First-principles data

A surface Al atom (bonded to 6 Al, and to Cl of the adsorbate; 0.4 Å above the adsorbate-free surface's top heavy atom) beside reacted SiH2Cl2 (split into ClH2Si (on Al) and Cl (on Al)) on bare Al(111) (coverage 0.91 per nm²) was studied in r²SCAN on r²SCAN+rVV10 geometries (remark: other products may be lower), where its Bader charge on Al in the ground state equals 0.75 e and its final-state Bader charge of Al, including the core-hole charge equals -0.47 e. The reaction Mo(MeCp)(CO)2(NO) → Mo(MeCp)(CO)(NO)* + CO* (Mo(MeCp)(CO)2(NO) = dicarbonyl(methylcyclopentadienyl)(nitrosyl)molybdenum) at a full inhibitor layer of butanethiol (bound by BuSH → C4H9* + S* + ½ H2; 2.7 per nm²) on bare W(110) slab (surface cell area 1.48 nm²) was studied in r²SCAN+rVV10 (remark: not checked against measurements; other bonds change too; the inhibitors move aside, over an unknown barrier), where its ΔE, separated reactants → adsorbed products equals -6.53 eV.